Formula	Symmetry	System	Method	Remark	Result	expt.
RuCo₂PtSi₄	R3̄m	-	SevenNet-0 (machine-learned potential)	doubtful: it relaxed to a cell whose proportions differ from the given one's by over 8%	bulk modulus 190 GPa	-
Mg₅Hg₃S₄Se₄	R3m	ε_biax = +3% in the (0001) plane	PET-OMAD-S (machine-learned potential)	-	strain energy 11.69 meV/atom; average in-plane stress (tensile positive) 2.425 GPa	-
SnSi₂	Fm3̄m	-	PBEsol+SOC	-	electronic density of states at the Fermi level N(EF) 0.638 states/eV per atom	-
Ni₂AgAl	Fm3̄m	-	DFT (LDA)	-	density of electronic states g(E) within roughly 0.2 eV on either side of the Fermi level 0.550 states/eV per atom; mean Fermi velocity ⟨vF⟩ 5.479 10⁵ m/s	-
In₄Te₂SeS	Pm	-	PBE0	-	theoretical lowest direct bandgap 2.425 eV	-
Zr₂GeSiO₈	I4̄	ε_biax = -1.5% in the (110) plane	PET-OMat-S (machine-learned potential)	-	mean atomic volume 10.2 Å3/atom	-
LuYAl₂O₆	P4/mmm	-	DFT-r2SCAN	-	mean atomic volume 9.9 Å3/atom	-
ReSnS₂Te₂	P6̄m2	-	rev-vdW-DF2	-	magnetic moment per atom 0.03 Bohr magnetons per atom	-
YNi₆Sn₄Ge₂	P6/mmm	-	DFT-PBE	-	maximum local spin moment 0.000 Bohr magnetons	-
LaScB2S6	R-3	-	DFT-PBEsol	-	me* 0.97 mₑ	-
Eu3CoTa2O9	P-3m1	-	PBE+U	-	magnetic moment per atom 1.60 Bohr magnetons per atom	-
CoNiCu₂	Pmmm	-	MS2	-	density of electronic states g(E) within roughly 0.2 eV on either side of the Fermi level 0.638 states/eV per atom; mean Fermi velocity ⟨vF⟩ 3.821 10⁵ m/s; spin polarization near the Fermi level -51.67 %; maximum local spin moment 1.849 Bohr magnetons	-
CuInSe2	-	sheet	DFT-PBE	-	mean 2D Young's modulus 19.19 N/m	-
W₂Se₃Te	P3̄m1	P3̄m1 ordered phase, 24% dissimilar pairs	PBE+D3(BJ)	-	me* 0.49 mₑ	-
WRu	P4/mmm	-	PET-OMat-S (machine-learned potential)	-	softest optical mode frequency at q = 0 (negative if unstable) 135.6 cm⁻¹	-
ZrMoS₄	P6̄m2	[0001] axis strained uniaxially by -1.6%	PBE+D3(BJ)	-	mean atomic volume 19.0 Å3/atom	-
ZrPbSi₂O₈	Pmmm	at a pressure of 5 GPa	DFT-PBE	-	longest Pb–X distance (X = first-shell neighbor) 2.126 Å; relative change in volume ΔV/V0 -2.611 %	-
rutile-type manganese(II) fluoride	-	ε_biax = +1.2% in the (001) plane	PBE+U	not the ground state	maximum local spin moment 4.510 Bohr magnetons	unstrained MnF2 (rutile, P42/mnm): ordered moment 5 μB (for Mn)
aluminum tantalate	I4̄m2	ε_biax = -3% in the (001) plane	PET-MAD-S 1.6 (machine-learned potential)	-	strain energy 25.61 meV/atom; average in-plane stress (tensile positive) -11.99 GPa	-
indium monosulfide	P6̄m2	+3% biaxial (0001) strain at constant perpendicular cell length	PET-MAD-S 1.6+D3(BJ) (machine-learned potential)	-	softest optical mode frequency at q = 0 (negative if unstable) 19.85 cm⁻¹	-
Sc₃V₃Bi₂	Amm2	at a pressure of 1 GPa	DFT-PBE	doubtful	longest Sc–X distance (X = first-shell neighbor) 3.223 Å; relative change in volume ΔV/V0 -1.287 %	-
W2Mo2S7Se	P3m1	-	PBE+D3(BJ)	-	lattice parameter along the a axis 3.166 Å; unit-cell parameter c 24.38 Å; theoretical density 6.773 g/cm3; average nearest-neighbor distance 2.414 Å; distance from sulfur to the closest atom in its first coordination shell 2.394 Å; longest S–X distance (X = first-shell neighbor) 2.410 Å	-
silicon carbide	Fm3̄m	fixed GeC cell	LDA+SOC	-	density of electronic states g(E) within roughly 0.2 eV on either side of the Fermi level 0.345 states/eV per atom; mean Fermi velocity ⟨vF⟩ 6.168 10⁵ m/s	-
In₂ClI	Amm2	[010] axis strained uniaxially by +0.75%	rev-vdW-DF2	-	lattice parameter along the a axis 4.665 Å; unit cell dimension b 4.713 Å; unit-cell parameter c 12.29 Å; theoretical density 4.818 g/cm3; average nearest-neighbor distance 3.015 Å; distance from iodine to the closest atom in its first coordination shell 3.196 Å	-